Calculated properties

bare TiN(100) versus amorphous SiO2 with 4.1 OH per nm², initial uptake of bis(tert-butylimido)bis(dimethylamido)molybdenum after the inhibitor pyridine (100 Pa; a layer with a one-molecule gap in each cell wherever it stays), partial pressure of the precursor: 10 Pa | transition-state theory on optB88-vdW//r2SCAN+rVV10 (no better than guessing on published processes) (remark: r2SCAN+rVV10 missed its lab check on sticking probabilities; first steps on ideal surfaces, not a film's selectivity; one patch of a glass that a learned potential made; the limits are for a further step that takes 1 s or no time; the slab has a lower form; this approach missed its lab check on selectivity; uptake on SiO2 may be too high; uptake on TiN(100) is rough) | lower limit of log10(uptake rate on TiN(100) / uptake rate on SiO2) at 150 °C -25.8 | lower limit of log10(uptake rate on TiN(100) / uptake rate on SiO2) at 250 °C -25.3 | lower limit of log10(uptake rate on TiN(100) / uptake rate on SiO2) at 350 °C -24.9 | upper estimate of the log10 relative uptake rate, TiN (100) versus SiO2, at 150 °C -15.7 | upper estimate of the log10 relative uptake rate, TiN (100) versus SiO2, at 250 °C -14.9 | upper estimate of the log10 relative uptake rate, TiN (100) versus SiO2, at 350 °C -14.3